Calculated properties

Within HSE06-D3(BJ)//r2SCAN+rVV10 with a CCSD(T) cluster correction, the reaction (O)2Si(SiCl3)Cl* + H2O → (O)2Si(SiCl3)(OH)* + HCl (co-reactant's ligand exchange; following O-H* + Si2Cl6 → O-Si(SiCl3)Cl2* + HCl and then O-H* + O-Si(SiCl3)Cl2* → (O)2Si(SiCl3)Cl* + HCl; the grafted Si is bonded to two O of the surface; SiCl3 = trichlorosilyl) on amorphous SiO2 with 4.1 OH per nm² (1.45 nm² cell) (remark: r2SCAN+rVV10 missed its lab check on barriers; a higher saddle may lie on the way; one patch of a glass that a learned potential made) is found to have an activation barrier (from the adsorbed state) of 0.91 eV, a transition-state energy (relative to the separated reactants) of 0.42 eV and a reverse barrier (from the adsorbed products) of 0.89 eV.